Calculated properties

AgFeCa<sub>2</sub>O<sub>6</sub> (space group R-3, No. 148); HSE; electronic density of states near the Fermi level (within about 0.2 eV) 0.155 states/eV per atom; spin polarization P close to the Fermi level 6.87 %; highest spin magnetic moment among all atomic sites 3.038 Bohr magnetons
CuSrCl<sub>4</sub> (space group I4/mcm, No. 140); SevenNet-l3i5 (machine-learned potential) (remark: not the ground state); B<sub>0</sub> 34 GPa
Mg4Rh3Cu (space group R-3m); BEEF-vdW; calculated energy band gap 0.00 eV
PbGeSi<sub>6</sub> (space group Amm2, No. 38); HSE12s (remark: doubtful: the gap is so narrow that the bands may be crossed or inverted); calculated lowest direct bandgap 0.469 eV